Calculated properties

| compound | space group | case | method | result |
|---|---|---|---|---|
| cubic MgZrAuZn | F-43m, #216 | - | r²SCAN | absorption cross section per particle volume (C_abs/V) for a small sphere immersed in water, 400 to 700 nm 19 μm²/μm³; absorption cross section per particle volume (C_abs/V) for a small sphere immersed in water, 700 to 1350 nm 5.4 μm²/μm³ |
| orthorhombic Sc2Cu2Si3 | Cmcm, #63 | - | r²SCAN | Si–Si nearest-neighbor distance 2.30 Å; shortest Cu–Si distance 2.32 Å; shortest Sc–Si distance 2.77 Å |
| CaRu2B2 | C2/c | - | r²SCAN | shortest Ru–B distance 2.02 Å; shortest Ca–B distance 2.82 Å |
| tetragonal Li2EuGeSe4 | I-42m, #121 | - | r²SCAN | Vzz at the Se nucleus 32.4 ×10²¹ V/m²; asymmetry parameter of the electric field gradient at Se 0.16 |
| C4H12Br4CuN2 | C2/c | - | r2SCAN+rVV10 | K/G 3.03; longitudinal wave velocity 2.96 km/s; transverse elastic wave velocity vt 1.42 km/s; average sound velocity 1.60 km/s; Debye temperature (ΘD) 205 K; theoretical minimum κL 0.60 W m⁻¹ K⁻¹ |
| Mn4Fe2GeSi | P-4m2 | - | r²SCAN | elastic shear modulus 66.2 GPa; Young's modulus E 166 GPa; Poisson's ratio σ 0.26; density 7.24 g/cm³; B 113 GPa; elastic anisotropy index Aᵁ 3.0 |
| monoclinic SrGa2Bi | P21/m, #11 | - | r2SCAN+rVV10 | Ga–Ga nearest-neighbor distance 2.61 Å; shortest Ga–Bi distance 2.80 Å; shortest Sr–Ga distance 3.39 Å |
| rhombohedral Y2AuAl6Si4 | R-3m, #166 | - | r²SCAN | wavelength of the reflectance dip 480 nm; reflectance at the dip 47 % |
| orthorhombic Cs2MnP2O7 | Pnma, #62 | - | r2SCAN+U | K/G 2.23; longitudinal wave velocity 3.78 km/s; transverse elastic wave velocity vt 2.00 km/s; average sound velocity 2.24 km/s; Debye temperature (ΘD) 253 K; theoretical minimum κL 0.63 W m⁻¹ K⁻¹ |
| monoclinic Ca2Rh2ZnSn3 | Cm, #8 | - | r²SCAN | elastic shear modulus 34.1 GPa; Young's modulus E 88.1 GPa; Poisson's ratio σ 0.29; density 6.86 g/cm³; B 67.4 GPa; elastic anisotropy index Aᵁ 0.97 |
| orthorhombic Zr2TiIr2In3 | Amm2, #38 | 193Ir Mössbauer resonance | r²SCAN | Ir Mössbauer isomer shift with respect to iridium metal 1.50 mm/s |
| BaMg2In | P4/nmm | - | r²SCAN | reflectance (λ = 450 nm) 56 %; reflectance (λ = 550 nm) 61 %; reflectance (λ = 633 nm) 66 %; reflectance (λ = 650 nm) 64 % |
| Ni5Pt2Sb | Fmmm | - | r²SCAN | bandgap calculated with spin–orbit coupling (SOC) 0.00 eV |
| trigonal In2Al4O9 | P-3c1, #165 | - | r²SCAN | bulk elastic modulus 224 GPa |
| Tl3U3SnS8 | R-3m | - | r2SCAN+rVV10 | absolute value of the spin moment μS at the U site (SOC included) 1.98 μB; total spin moment (SOC included) 6.62 μB per formula unit |
| orthorhombic antimony selenide iodide | Pnma, #62 | - | r2SCAN+rVV10 | electron effective mass along [010] 0.20 m_e; electron effective mass along c 0.33 m_e; electron m* (∥ a) 1.0 m_e |